Simulation summary

SevenNet-0 (machine-learned potential) predicts that monoclinic O8Pb3Sn3 (Pm) (remark: doubtful: it relaxed to a cell whose proportions differ from the given one's by over 8%) has an isotropic shear modulus μ (Hill approximation) of 19.97 GPa, a VRH Young's modulus of 52.25 GPa, a max. Γ phonon freq. (computed cell) of 485.4 cm⁻¹, a mixing enthalpy with respect to Pbam Pb3O4 and Pbam Sn3O4 of 120.8 meV per atom, a ν (Hill average) of 0.308 and a longitudinal sound speed in the polycrystalline material of 3.098 km s⁻¹.
PBEsol predicts that a palladium-on-aluminum substitution in Rh2O3(II)-type Al2O3 (1 of 16 replaced) has a ΔE_sub of 7.65 eV.
PBEsol predicts that orthorhombic Nb3TaW5 (Imm2) has a volume of 16.4 Å³ per atom.
r2SCAN predicts that monoclinic Cu4La3Zn7 (C2/m) has a unit-cell parameter a of 15.65 Å, a b of 4.378 Å and a lattice constant c of 8.900 Å.